We ran r²SCAN+rVV10 on Ca₂SBr₂ [Pnma, no. 62] and found that its magnetization M is 0.00 μB/atom. When SnBa₂GeO₆ [R-3m, no. 166] is calculated with r2SCAN, the volume per atom is 13.4 A^3/atom. When FeBiCaO₄ [Pbca, no. 61] is calculated with r²SCAN+U, the maximum local magnetic moment is 3.71 μ_B, the saturation magnetic polarisation Js is 0.00 T and the FM stabilisation energy against the most favourable competing order is -123 meV per magnetic atom. When AlLi₃H₄ [P-3m1, no. 164] (no spin) is calculated with r²SCAN+rVV10, the mass per unit volume is 1.23 g/cm^3, the cohesive energy Ec is 2.59 eV per atom and the density of states at the Fermi level is 0.002 per eV per atom. When ScZnO [P2₁/c, no. 14] is calculated with r2SCAN, the mass per unit volume is 5.01 g/cm^3, the formation energy with respect to competing phases is 78 meV/atom, the cohesive energy Ec is 5.01 eV per atom and the density of states at the Fermi level is 0.28 per eV per atom. When CoAg₂Ge₂Te₅ [Cm, no. 8] is calculated with r²SCAN+rVV10, the computed band gap Eg is 0.00 eV. When tetragonal CoBiO₃ is calculated with r2SCAN, the elastic shear modulus is 41 GPa and the elastic modulus is 106 GPa. When TaGaCoS₅ [C2/m, no. 12] is calculated with r²SCAN+rVV10, the volume per atom is 18.1 A^3/atom. When Co2As2O7 [P-31m] is calculated with r²SCAN+U, the ΔEf is -1.40 eV per atom. We ran r2SCAN on CoPd2ZrO6 [P-1] and found that its magnetization M is 0.00 μB/atom. When NiSr₂O₄ [I4/mmm, no. 139] is calculated with r2SCAN, the mass per unit volume is 5.57 g/cm^3, the formation energy with respect to competing phases is 56 meV/atom, the cohesive energy Ec is 4.99 eV per atom and the density of states at the Fermi level is 0.63 per eV per atom. When the (104) surface plane of CrMo₃ [P4/nmm, no. 129] is calculated with r2SCAN, the γ_surf is 2.83 J/m². We ran r2SCAN on CuSrS₂O₆ [P-1, no. 2] (remark: the magnetic order is undecided) and found that its magnetization M is 0.05 μB/atom. When the (102) surface plane of Al₂IrRh [P4/mmm, no. 123] is calculated with r2SCAN, the γ_surf is 2.00 J/m². We ran r2SCAN on CaGe₂Bi₂ [P-1, no. 2] and found that its mass per unit volume is 7.15 g/cm^3, its formation energy with respect to competing phases is 51 meV/atom, its cohesive energy Ec is 3.21 eV per atom and its density of states at the Fermi level is 0.21 per eV per atom. When Co4Sn5 [C2/m] (no spin) is calculated with r2SCAN, the mass per unit volume is 8.92 g/cm^3, the cohesive energy Ec is 3.79 eV per atom and the density of states at the Fermi level is 0.834 per eV per atom. We ran r²SCAN+rVV10 on Ga2SiTe5 [Pmmn] and found that its magnetization M is 0.00 μB/atom. When LiSiB₆ [Cmce, no. 64] is calculated with r2SCAN, the ΔEf is -0.23 eV per atom. When Cu₃Sb₂ [I4/mmm, no. 139] is calculated with r²SCAN+rVV10, the ΔEf is 0.04 eV per atom. When CuTl₂LiSiTe₄ [C222, no. 21] is calculated with HSE06 with spin-orbit coupling, the computed band gap Eg is 0.44 eV. We ran HSE06 on W₃IrYO₁₂ [R-3, no. 148] and found that its computed smallest direct gap is 3.77 eV and its computed Eg (with SOC) is 3.39 eV. When Pt₂AgS₃ [P4₂/mmc, no. 131] is calculated with r2SCAN, the ΔEf is -0.33 eV per atom. We ran r2SCAN on Mo₂ZrN₄ [Cmc2₁, no. 36] and found that its ΔEf is -1.08 eV per atom. We ran r2SCAN on Mo₂NiN₃ [P-31m, no. 162] and found that its ΔEf is -0.37 eV per atom.